First-principles data

## NbS2 in P6_3/mmc, 2D form, 1-layer
WC results
DOS near EF (about ±0.2 eV): 0.852 states/eV per atom